Computed values

Crystal	Symmetry	System	Theory	Remark	Step energy per repeat unit along the edge [meV]	Formation energy per unit length of step edge [meV/Å]
cubic Co	Fm-3m	open step along [11-2] on the (111) surface, no reconstruction, monolayer-high, from the (354) vicinal surface with 9.8 Å wide terraces	r2SCAN+rVV10 on rescaled PBEsol geometries	this method missed its lab check	804	187.4
cubic W	Im-3m	step along [0-11] (that of faces tilted towards (100)) on the (211) surface, no reconstruction, monolayer-high, from the (411) vicinal surface with 4.6 Å wide terraces	PBEsol	the same calculation in r2SCAN+rVV10 missed its lab check; depends on the convention for the terraces' area, here their perpendicular projection	592	132.7